r2SCAN predicts that MoFe5 (F-43m) has a Mo 4d electron count per atom (filled states) of 5.4, a centre of gravity of the occupied Mo 4d states with respect to the Fermi energy of -3.00 eV, a Fe 3d electron count per atom (filled states) of 6.7 and a centre of gravity of the occupied Fe 3d states with respect to the Fermi energy of -2.88 eV.

r2SCAN gives La$_{6}$Mg$_{5}$Sb (#65) a La 5d electron count per atom (filled states) of 2.6, a centre of gravity of the occupied La 5d states with respect to the Fermi energy of -1.22 eV, a La 4f electron count per atom (filled states) of 0.1, a centre of gravity of the occupied La 4f states with respect to the Fermi energy of -0.79 eV, a Sb 5s electron count per atom (filled states) of 1.5 and a centre of gravity of the occupied Sb 5s states with respect to the Fermi energy of -9.32 eV.

r2SCAN gives Np$_{2}$O$_{2}$S (#164) a S 3p electron count per atom (filled states) of 4.6 and a barycentre of the filled part of the S 3p band referenced to the valence band edge E$_{v}$ of -3.74 eV.

r2SCAN predicts that YPtGa2 (Cmcm) has an Y 4d electron count per atom (filled states) of 2.1, a centre of gravity of the occupied Y 4d states with respect to the Fermi energy of -2.73 eV, a Pt 5d electron count per atom (filled states) of 8.9, a centre of gravity of the occupied Pt 5d states with respect to the Fermi energy of -3.71 eV, a Ga 4s electron count per atom (filled states) of 1.1 and a centre of gravity of the occupied Ga 4s states with respect to the Fermi energy of -6.86 eV.